DFT results

Crystal; Case; Method; Remark; Ge-H bond distance [Å]; Bond length between adsorbate Ge and surface Al [Å]; Vertical offset Δz from the highest non-H atom of the pre-adsorption surface [Å]
adsorbate-free Al(111); "Ge atom (in GeH3; bonded to 3 H, and to Al of the surface) of the adsorbed product of the step GeH4 → GeH3* + H*, 0.91 nm⁻² coverage"; r2SCAN+rVV10; the product may have lower forms; 1.54; 2.52; 2.8